Task: estimate the LDA result for the (100) surface of rutile VO2 (P42/mnm) (11.3 Å film).
Answer: average distance from each atom to its closest neighbor 1.827 Å, film thickness t from the outermost nuclear positions 11.03 Å and shortest nearest-neighbor distance 1.736 Å